## the gas-phase dissociative ionization e⁻ + Re(O)Me → ReMe⁺ + O + 2 e⁻
PBE0-D3(BJ)//ωB97X-D3(BJ) results
remark: not checked against measurements; includes a large, rough spin-orbit shift
minimum energy thermochemically required for the reaction at 0 K: 13.33 eV

## gas-phase dissociative ionization e⁻ + SiMe2(OH)2 → SiMe2(OH)⁺ + OH + 2 e⁻
r²SCAN-D4//ωB97X-D3(BJ) results
remark: not checked against measurements
minimum energy thermochemically required for the reaction at 0 K: 11.76 eV

## gas-phase dissociative ionization e⁻ + BF3(SMe2) → BF3 + Me2S⁺ + 2 e⁻
B2GP-PLYP-D3(BJ)//ωB97X-D3(BJ) results
remark: not checked against measurements
minimum energy thermochemically required for the reaction at 0 K: 8.90 eV

## gas-phase ion-pair formation e⁻ + SnMe2I2 → SnMe2I⁺ + I⁻ + e⁻
ωB97M-V//ωB97X-D3(BJ) results
remark: not checked against measurements
minimum energy thermochemically required for the reaction at 0 K: 6.63 eV

## Cl-loss channel forming NbO₂⁻ in DEA to gaseous NbO₂Cl
r²SCAN-D4//ωB97X-D3(BJ) results
remark: not checked against measurements
minimum energy thermochemically required for the reaction at 0 K: 3.06 eV

## electron-impact ion-pair formation from gas-phase OsO₂F₂ giving OsOF₂⁺ and O⁻
r²SCAN-D4//ωB97X-D3(BJ) results
remark: not checked against measurements
minimum energy thermochemically required for the reaction at 0 K: 13.23 eV

## gas-phase dissociative electron attachment e⁻ + Mo(NtBu)(OH)2 → Mo(NtBu)(OH) + OH⁻
ωB97M-V//ωB97X-D3(BJ) results
remark: not checked against measurements; a ground state's spin is unsure
minimum energy thermochemically required for the reaction at 0 K: 2.56 eV

## gas-phase ion-pair formation e⁻ + PH2(vinyl) → PH2⁻ + C2H3⁺ + e⁻
CCSD(T)//ωB97X-D3(BJ) results
remark: not checked against measurements
minimum energy thermochemically required for the reaction at 0 K: 10.81 eV

## H-loss channel forming GeHFCl⁻ in DEA to gaseous GeH₂FCl
r²SCAN-D4//ωB97X-D3(BJ) results
remark: not checked against measurements
minimum energy thermochemically required for the reaction at 0 K: 0.60 eV

## process e⁻ + YCl₃(PH₃) → YCl₂(PH₃)⁻ + Cl (DEA, gas phase, product anion as loosely associated fragments)
ωB97M-V//ωB97X-D3(BJ) results
remark: not checked against measurements; a ground state's spin is unsure
minimum energy thermochemically required for the reaction at 0 K: 4.49 eV

## the gas-phase dissociative ionization e⁻ + WOCl4(PMe3) → WOCl3(PMe3)⁺ + Cl + 2 e⁻
PBE0-D3(BJ)//ωB97X-D3(BJ) results
remark: not checked against measurements
minimum energy thermochemically required for the reaction at 0 K: 9.50 eV

## dissociative attachment process e + TiF₂Cl → Cl⁻ + TiF₂ in the gas phase
r²SCAN-D4//ωB97X-D3(BJ) results
remark: not checked against measurements
minimum energy thermochemically required for the reaction at 0 K: 1.35 eV